KNaCdSnS4 (I-4); PBEsol (remark: doubtful: the cell and its end members may not have kept one structure); excess enthalpy over a mechanical mixture of I4̄ K₂CdSnS₄ and I4̄ Na₂CdSnS₄: -14.54 meV atom⁻¹